DFT results

Hf(OEt)4 adsorbed on Si0.5Ge0.5(100)-(2×1), with one H on each dimer atom, coverage 0.41 per nm², intact / rev-vdW-DF2//r2SCAN+rVV10 (remark: not checked against measurements; one random arrangement of the alloy; counts from the monomer, though the vapour can be largely dimers; at best metastable, as a reacted form is lower in r2SCAN+rVV10) / E_slab+ads − E_slab − E_ads,free: -0.62 eV
the Σ25 (710)[001] symmetric tilt grain boundary in fcc Al / r2SCAN + Landauer transport (remark: this method missed its lab check) / RA product: 0.279 fΩ m² / mean electron reflectance: 29.0 % / conductance per area from the Landauer formula: 1.038 ×10¹⁵ S/m²
amorphous In-Zn mixed oxide with a molar In-to-Zn ratio of 5:1, 60 In atoms, non-defective cell, melt-quench realization 1 / r²SCAN (remark: not checked against measurements; a learned potential made the glass) / site-averaged In 1s binding energy shift ΔEB neglecting final-state effects for the 3 atoms with a first coordination shell of 4 O, relative to the overall In average: 0.03 eV / site-averaged In 1s binding energy shift ΔEB neglecting final-state effects for the 19 atoms with a first coordination shell of 5 O, relative to the overall In average: 0.12 eV / site-averaged In 1s binding energy shift ΔEB neglecting final-state effects for the 38 atoms with a first coordination shell of 6 O, relative to the overall In average: -0.06 eV
otherwise hydrogen-terminated Si(110) surface, band of the bend of SiH bonded to Ge and two Si (2 modes per cell) at the reacting site after the step SiH2Cl2(g) → SiH2Cl* + Cl* (at two bonded surface atoms (bare Ge and bare Ge)), 1.3 nm² surface cell / PBEsol (remark: the product may have lower forms) / ω_harm (intensity-weighted mean): 585 1/cm
single gas-phase pair of neutral V and Fe atoms, energies in the center-of-mass system, classical scattering by the repulsive branch of the lowest state identified / scalar-relativistic MP2 (remark: not checked against measurements; less sure, as one determinant describes the pair poorly; far from CCSD(T), as second order isn't enough) / momentum-transport cross section for collisions at 100 eV: 2.72 Å² / momentum-transport cross section for collisions at 300 eV: 1.77 Å² / momentum-transport cross section for collisions at 1000 eV: 0.992 Å² / momentum-transport cross section for collisions at 3000 eV: 0.510 Å²
Lu2Pd2In (P4/mbm, No. 127), relaxed using the r2SCAN functional / r2SCAN with spin–orbit coupling + Boltzmann transport with a constant mean free path (remark: the same calculation in r2SCAN missed its lab check) / ordinary RH at 295 K (H ∥ a, low-field limit, negative if electron-like): -1.31 ×10⁻¹⁰ m³/C / normal Hall coefficient at 295 K in a weak magnetic field parallel to c (negative for n-type conduction): -2.58 ×10⁻¹⁰ m³/C / directional mean of the ordinary Hall coefficient for ωcτ ≪ 1 at 295 K (RH < 0 for electrons): -1.74 ×10⁻¹⁰ m³/C
wurtzite-type AlN with scandium on 41.7% of the cation sites, filling adjoining basal planes sequentially, stress: 0, cell: Al28Sc20N48, polarization switching: homogeneous, path: via layered hexagonal / LDA (remark: not checked against measurements) / activation barrier for ferroelectric switching: 30.2 meV per formula unit / relative energy of the reversed state (initial state = 0, dopants not redistributed): -7.2 meV per formula unit
one Zn adatom on free-standing monolayer h-BN with a tetravacancy (one N and its three neighbours removed) whose 6 rim atoms each hold one H / r2SCAN+rVV10 (remark: not checked against measurements) / activation energy for penetration of the sheet from the site where it lands: 1.57 eV
InGaZnO4 quenched into the amorphous state at 270 K ps⁻¹, O atom (bonded to 2 Ga and 1 Zn; 2.80 Å from the defect) at an O vacancy (charge 0; the missing O was bonded to 1 In, 1 Ga and 2 Zn; nearest metals Zn at 1.8 Å, Ga at 1.9 Å, In at 2.0 Å, Zn at 2.5 Å and Zn at 3.7 Å) / HSE06 on r2SCAN geometries (remark: such values missed their lab check; a learned potential made the glass) / NQCC C_Q for ¹⁷O: 5.35 MHz
Ta(NH2)Br3(a) + H(a) → Ta(NH2)Br2(a) + HBr(a) on an ε-TaN(10-11) slab terminated by N atoms / r2SCAN+rVV10//rev-vdW-DF2 (remark: the same calculation in rev-vdW-DF2 missed its lab check; the surface itself rearranges; only an estimate, as no saddle converged) / activation barrier with respect to the separately adsorbed reactants: 6.33 eV
bixbyite In2O3 (Ia-3), Li on In's site, on the In site with 6 O neighbours at a mean 2.19 Å, net spin 1 μB at charge +1 and 0 μB at charge 0 / HSE06 (remark: the same atoms are lower as another defect; the host also self-traps holes; such energies were too low in their lab check) / vertical optical ionization energy, hole to the valence band, initial charge state +1: 1.72 eV
gaseous Sn(OtBu), name: (tert-butoxo)tin / binary-encounter-Bethe (BEB) theory on Hartree-Fock orbitals with an ωB97M-V threshold (remark: not checked against measurements) / total electron impact ionisation cross-section at 8 eV: 0.519 Å² / total electron impact ionisation cross-section at 10 eV: 1.12 Å² / total electron impact ionisation cross-section at 12 eV: 1.79 Å² / total electron impact ionisation cross-section at 15 eV: 3.29 Å² / total electron impact ionisation cross-section at 20 eV: 6.79 Å² / total electron impact ionisation cross-section at 30 eV: 11.7 Å²
polar orthorhombic (Pca21) ZrO2 with Ce on 6.25% of the cation sites, cell and ions relaxed to zero stress, single Zr30Ce2O64 SQS cell / r2SCAN+rVV10 / effective number of nearest neighbors of Ce: 6.7 / mean bond distance of Ce to its bonded neighbours: 2.265 Å / effective number of nearest neighbors of Zr: 6.7 / mean bond distance of Zr to its bonded neighbours: 2.149 Å / effective number of nearest neighbors of O: 3.4 / mean bond distance of O to its bonded neighbours: 2.153 Å
Mo(110)-(2×1) with 0.5 ML of O in threefold hollow sites, surface Mo atom (bonded to 2 O and 10 Mo, and to C of the adsorbate; 1.1 Å below the adsorbate-free surface's top heavy atom) beside intact adsorbed (benzene)(1,3-cyclohexadiene)ruthenium, adsorption density 0.89 nm⁻² / RPBE ΔSCF on r2SCAN+rVV10 geometries (remark: its lab check passed, but had no case like this; partly dissociated, with a bond stretched by over 18%; at best metastable, as a reacted form is lower) / Mo 3d5/2 binding energy (referenced to the Fermi level, calibrated to one measured line): 228.31 eV / Mo 3d5/2 binding energy shift relative to the substrate peak: 0.41 eV
monoclinic (P21/c) ZrO2 with Y on 12.5% of the cation sites and compensating vacancies on 3.12% of the O sites, clamped to the polar phase's (001) plane at +2% biaxial strain, in its own lowest orientation, one quasi-random Zr28Y4O62 cell / r2SCAN+rVV10 / crystallographic density: 5.645 g/cc / effective infrared-active mode frequency: 336 1/cm
single gas-phase pair of neutral Xe and Bi atoms, lowest-energy electronic state found / scalar-relativistic r2SCAN / highest occupied molecular orbital (HOMO) energy at r = 4 Å: -5.39 eV
dissociative electron ionisation of an isolated LuH3 molecule giving neutral LuH2, H⁺ and 2 outgoing electrons / CCSD(T)//ωB97X-D3(BJ) (remark: not checked against measurements) / 0 K thermochemical limit for the reaction: 16.69 eV
Mo(OH)Cl4 adsorbate on a Mo/Si-terminated (110) slab of tetragonal MoSi2 / RPBE//rev-vdW-DF2 (remark: the same calculation in rev-vdW-DF2 missed its lab check) / formation energy relative to Mo(s), HCl(g), H2O(g) and H2(g): -3.90 eV
tetragonal (P42/nmc) ZrO2, stress-free / HSE06 / calculated Eg: 5.7 eV
amorphous SiO2 with 4.1 OH per nm², reaction Ru(C6H6)(chd) → Ru(C6H6)* + chd (Ru(C6H6)(chd) = (benzene)(1,3-cyclohexadiene)ruthenium) at a full inhibitor layer of bis(dimethylamino)dimethylsilane (bound by SiMe2(NMe2)2 + H* → SiC4H12N* + C2H7N; 2.1 per nm²), less one molecule per cell,, 1.45 nm² cell / rev-vdW-DF2//r2SCAN+rVV10 (remark: not checked against measurements; from a constrained structure, not a true saddle; one patch of a glass that a learned potential made; the constraint may raise the top; the reference layer relaxed to a lower form; the slab has a lower form; the true top may be higher) / ETS relative to the separated reactants: 3.06 eV / Ea from the adsorbed state: 3.77 eV / ΔETS = ETS(with inhibitor) − ETS(without inhibitor), best site on each surface: 2.33 eV
(2×2)-O/Ru(0001) (0.25 ML, hcp hollow), O atom (bonded to C and Hf, and to Ru of the surface; one of 2 alike) of intact adsorbed Hf(OMe)4, adsorption density 0.99 nm⁻² / RPBE ΔSCF on r2SCAN+rVV10 geometries (remark: its lab check passed, but had no case like this) / O 1s binding energy (referenced to the Fermi level, calibrated to one measured line): 530.90 eV
a free-standing (001) film of 6 cation layers cut from tetragonal (P42/nmc) Hf0.5Zr0.5O2, indexed on a 3.6 × 3.6 × 5.2 Å cell, Hf and Zr in alternate planes, with 2 HCl taken up on each face per 26 Å² cell / HSE06 on r2SCAN+rVV10 geometries (remark: not checked against measurements; sensitive to the arrangement of H; the k-mesh can miss a band edge) / ionisation potential averaged over the two faces: 8.72 eV / electron affinity averaged over both surfaces: 3.92 eV / calculated Eg (counting any surface states): 4.8 eV
conversion of HF and SiCl(OH)3 to HCl and SiF(OH)3 in an aqueous medium, 1 M undissociated species in pure water, implicit solvent only / ωB97M-V/C-PCM//B3LYP-D4 (remark: checked against only a few measurements) / ΔG at 25 °C: -47.0 kJ/mol
the gas-phase reaction Zr(allyl)Cl3 → ZrCl3 + allyl / r2SCAN-D4//PBE0-D3(BJ) (remark: not checked against measurements) / enthalpy of bond dissociation at 298 K: 248.4 kJ/mol
the aqueous cleavage of the Si-O bond of SiF3-OSi(OH)3 (a cluster model of SiO2) by water (helped by H2SO4), 3 further explicit waters, etchant at 1 mol/L, its parts already together, associative path / PBE0-D3(BJ)/SMD//B3LYP-D4 (remark: this method missed its lab check) / ΔG of the reactant complex vs. separated reactants (25 °C): 11.2 kJ/mol / free-energy difference at 25 °C (first intermediate, an adduct, minus separated reactants): 25.0 kJ/mol / Gibbs free energy of TS2 (2 H transfers) relative to the separated reactants at 25 °C: 51.4 kJ/mol / relative free energy at 25 °C of the adduct formed as the second intermediate, with the sum of the isolated reactants set to zero: 30.1 kJ/mol / G_rel of the 3rd TS (H transfer, T = 25 °C, zero at separated reactants): 41.2 kJ/mol / G(INT3, adduct) − G(separated reactants) at 25 °C: 35.6 kJ/mol
monoclinic HfO2(-111) ALD starting surface with 2.3 terminal hydroxyls and 2.3 bridging hydroxyls (OH) per nm², reaction O-H* + O-Hf(NMe2)3* → (O)2Hf(NMe2)2* + HNMe2 (later ligand exchange; following O-H* + Hf(NMe2)4 → O-Hf(NMe2)3* + HNMe2; the grafted Hf is bonded to two O of the surface), 1.31 nm² supercell / ωB97M-V//r2SCAN+rVV10 (remark: r2SCAN+rVV10 missed its lab check on barriers) / barrier height: 1.50 eV / Ea,rev (from adsorbed products): 0.79 eV / overall kinetic barrier for reaction and desorption (largest cumulative climb between any state and a later one): 1.97 eV
initially clean Cu(111) after adsorption of 9.1 S atoms per nm², removal of one surface atom as Cu(g), 0.66 nm² supercell / rev-vdW-DF2//r2SCAN+rVV10 (remark: not checked against measurements; a rebuilt layer, which a real surface needn't reach; an upper bound) / energy of removal at the most favourable site found, using surface ligands where any are needed: 3.61 eV
interstitial O in a non-crystalline In-Ga-Zn mixed oxide (In:Ga:Zn = 3:2:1 by moles of metal), at a site where it rests at charge 0 as a peroxide ion, with O bonded to Ga at 1.89 Å, Ga at 2.06 Å, and O bonded to Ga at 2.08 Å, In at 2.15 Å, In at 2.34 Å, Fermi level at the conduction band minimum, against ½O2 / DD-PBE0 (remark: a learned potential made the glass; not checked against measurements, and a related check on crystals missed; one site in one model) / energy of formation for charge state 0: 0.93 eV / energy of formation for charge state -2: -1.13 eV
Si on In's site with added H near the interface of amorphous HfO2 on amorphous In3GaZn2O8, 3.3 Å into the amorphous In3GaZn2O8 from interface 1 / HISS (remark: one site in one model; not checked against measurements) / binding energy Eb referenced to an isolated H atom, positive for a bound state, for the Fermi level at the valence band maximum of amorphous In3GaZn2O8: 5.61 eV / binding energy of H relative to a free H atom (positive if bound), Fermi level at midgap of amorphous In3GaZn2O8: 4.02 eV / detachment energy of hydrogen as a free atom when the Fermi level lies at the conduction band edge of amorphous In3GaZn2O8: 2.43 eV
adsorbed AlF on Rh(211) / optB88-vdW//rev-vdW-DF2 (remark: the same calculation in rev-vdW-DF2 missed its lab check on binding energies) / harmonic ΔG_ads at 200 °C, 10 Pa: -2.57 eV / harmonic ΔG_ads at 300 °C, 10 Pa: -2.34 eV / harmonic ΔG_ads at 400 °C, 10 Pa: -2.10 eV
single gas-phase pair of neutral Cr and Fe atoms, energies in the center-of-mass system, classical scattering by the repulsive branch of the lowest state identified / scalar-relativistic MP2 (remark: not checked against measurements; less sure, as one determinant describes the pair poorly; far from CCSD(T), as second order isn't enough) / momentum-transport cross section for collisions at 100 eV: 2.80 Å² / momentum-transport cross section for collisions at 300 eV: 1.79 Å² / momentum-transport cross section for collisions at 1000 eV: 0.998 Å² / momentum-transport cross section for collisions at 3000 eV: 0.521 Å²
gas-phase dissociative electron attachment e⁻ + GeMe3(NHtBu) → GeMe3⁻ + NHtBu / B2GP-PLYP-D3(BJ)//ωB97X-D3(BJ) (remark: not checked against measurements) / 0 K thermochemical limit for the reaction: 2.40 eV